Computed values

4H-SiC covered by a-Hf0.5Mg0.5O1.09N0.27 by r²SCAN (remark: a learned potential made the glass) => mass density of the insulator 6.85 g/cc, optical permittivity of the dielectric 4.06
Cu3Sn(021) (Pmmn)/gadolinium indate (11-20) (P63cm) Schottky contact by r2SCAN+rVV10 with HSE06 band edges (remark: this method failed a lab check: a barrier's change between two metals on one substrate; 4f levels left out) => Schottky barrier to the conduction band 0.208 eV, Schottky barrier to the valence band 3.33 eV
barium sulfide (100) (Fm-3m) deposited on HgCdTe2(001) (P-4m2) [zincblende (100)] by r2SCAN+rVV10 => work of separation 0.469 J/m^2, shortest distance across the interface 2.71 Å, interfacial dipole energy -1.20 eV
Zn0.9375Mg0.0625Se/AlAs on GaAs(110) by HSE06 + spin-orbit coupling (remark: this method failed a lab check: barrier for electrons) => conduction-band offset (AlAs minus Zn0.9375Mg0.0625Se) 0.183 eV
gold(III) oxide (110) (Fdd2) deposited on germanium(100) (Fd-3m) by r2SCAN+rVV10 => shortest distance across the interface 1.76 Å, interfacial dipole energy 2.23 eV
potassium fluoride (100) (Fm-3m) grown on tin monoxide (001) (P4/nmm) by r2SCAN+rVV10 with HSE06 band edges => valence-band offset (KF minus SnO) -3.64 eV, conduction-band offset (KF minus SnO) 4.52 eV
tantalum disulfide (0001) (P63/mmc) deposited on titanium diantimonide (101) (I4/mcm) by r2SCAN+rVV10 => work of separation 0.939 J/m^2, shortest distance across the interface 2.50 Å, ΔΦ (TaS2 relative to TiSb2) 1.84 eV
P42/mnm RuO2(101) on P-3m1 Ta2C(0001), fit 2 by r2SCAN+rVV10 => work of separation 5.41 J/m^2, shortest distance across the interface 1.99 Å, ΔΦ (RuO2 relative to Ta2C) 0.230 eV
silicon(100) (Fd-3m) deposited on lanthanum disilicate (011) (P21/c), fit 2 by r2SCAN+rVV10 => work of separation 0.965 J/m^2, shortest distance across the interface 1.72 Å, interfacial dipole energy 2.78 eV
magnesium fluoride (100) (P42/mnm) deposited on potassium chloride (110) (Fm-3m), fit 3 by r2SCAN+rVV10 => work of separation 0.575 J/m^2, shortest distance across the interface 2.52 Å, interfacial dipole energy 1.32 eV
V3B2(100) (P4/mbm) deposited on zinc oxide (10-10) (P63mc) by r2SCAN+rVV10 (remark: this method failed a lab check: work of separation) => work of separation 2.88 J/m^2
Fm-3m PbS(110) on P63/m Ba4Ta2O9(10-10) by r2SCAN+rVV10 with HSE06 band edges => valence-band offset (PbS minus Ba4Ta2O9) 2.22 eV, conduction-band offset (PbS minus Ba4Ta2O9) -2.93 eV
strontium oxide (100) (Fm-3m) deposited on magnesium indium sulfide (100) (Fd-3m), fit 2 by r2SCAN+rVV10 => work of separation 0.368 J/m^2, shortest distance across the interface 2.07 Å, interfacial dipole energy -1.90 eV
chromium(110) on an yttrium orthoaluminate (001) substrate by r2SCAN+rVV10 (remark: this method failed a lab check: a work of adhesion's change between two substrates) => work of separation 2.15 J/m^2, work of adhesion (capped at twice the metal surface energy) 2.15 J/m^2, Young's contact angle 108 °
F-43m AlP(111)A on P63mc ZnS(0001)B by r2SCAN+rVV10 with HSE06 band edges => valence-band offset (AlP minus ZnS) 0.338 eV, conduction-band offset (AlP minus ZnS) -0.838 eV
I4/mmm ZrH2(101) on R-3c InF3(0001), fit 2 by r2SCAN+rVV10 => shortest distance across the interface 2.16 Å, interfacial dipole energy -1.13 eV